2H-SiC (P63mc), neutral Si vacancy, 48-atom cell by r2SCAN => calculated widest gap near the Fermi level 1.391 eV, calculated gap between filled and empty levels 0.000 eV; vs experiment: undoped SiC (2H, P63mc): band gap = 3.3 eV (298 K, indirect, approximate)